DFT results

formula  symmetry  case  functional  theoretical largest energy gap near the Fermi level [eV]  theoretical energy gap between occupied and unoccupied states [eV]  net μ_spin per cell [μB]  maximum spin magnetic moment on a single atom [μB]
CuPdMgO4  Imma  neutral Mg antisite on the Pd site, supercell size: 28 atoms  HSE06  0.851  0.851  6  0.857